Simulation summary

crystal, space group, system, functional, remark, result, measured
VSn₂S₃Se₃, P3m1, -, PBE+D3(BJ), -, enthalpy of formation -0.50 eV per atom, -
Ba₄SrZr₅O₁₅, Cmmm, +1.5% (001) biaxial strain, DFT-PBE, -, lattice constant a 6.054 Å; b-axis lattice constant 30.25 Å; c 4.184 Å; ρ 5.777 g/cc; average nearest-neighbor distance ⟨dNN⟩ 2.289 Å; minimum first-shell distance around Zr 2.092 Å, -
WSeTe, P-3m1, P-3m1 order with 25% unlike pairs, PET-OMat-S+D3(BJ) (machine-learned potential), -, enthalpy of formation -0.29 eV per atom, -
rock-salt LiCl, Fm-3m, at 4.5 GPa, GLLB-SC, doubtful, orientationally averaged effective hole mass (harmonic average) 1.151 m₀, -
ScTaIn₂As₂, F222, +2.25% (001) biaxial strain, DFT-PBE, -, electronic density of states near the Fermi level (within about 0.2 eV) 0.493 states/eV per atom, -
Mg₅CdO₆, Cm, -, DFT (LDA), doubtful: it includes the strain energy of another functional's geometry, enthalpy of formation -2.72 eV per atom, -
CoPt, Pm-3m, lattice fixed to that of CoTi, RPBE, -, electronic density of states near the Fermi level (within about 0.2 eV) 1.591 states/eV per atom; ⟨vF⟩ 2.485 10⁵ m/s; spin polarisation of the electronic states near the Fermi level -87.20 %; largest atomic spin magnetic moment 1.977 μB, "unstrained CoPt (CuAuI type, P4/mmm): ordered moment 1.6 μB (for Co, ordered)"
Zn3STe2, P3m1, -, DFT-PBEsol, -, electron effective mass 0.11 m₀, -
In₂SeS, P-3m1, -, PET-OMAD-S+D3(BJ) (machine-learned potential), -, bulk elastic modulus 38 GPa, -
Sr₂TiNbO₆, P4/mmm, -, MACE-MPA-0 (machine-learned potential), -, bulk elastic modulus 173 GPa, -
RbMnMo₂O₈, C2/m, -, PBE+U, -, enthalpy of formation -2.13 eV per atom, -
Ni₄SiGe₃, Pmn2₁, uniaxially strained by -1.5% along [001], DFT-PBEsol, -, average volume per atom 12.7 A^3/atom, -
LaCr₄C₄, P4₂/n, -, DFT-PBE, -, enthalpy of formation 0.01 eV per atom, -
BaCaHfZrO6, Pmmm, on the lattice of BaPbHfZrO6, DFT-PBE, -, electron effective mass 0.51 m₀, -
FePtNi₆, P4/mmm, -, PET-OMat-S (machine-learned potential), -, average volume per atom 11.6 A^3/atom, -
Ge3Hf3N8, Pm, -, optB88-vdW, -, average volume per atom 14.8 A^3/atom, -